DFT results

[r2SCAN+rVV10] bare Ge(100), with buckled dimers (p(2×2)), surface Ge atom (bonded to 3 Ge, and to Ga of the adsorbate; 0.2 Å below the adsorbate-free surface's top heavy atom) beside intact adsorbed GaMe3, coverage 0.78 per nm² (remark: at best metastable, as a reacted form is lower): shortest Ge–Ge bond length = 2.49 Å, longest Ge-Ge bond distance = 2.50 Å, r(Ge_surf–Ga_ads) = 2.67 Å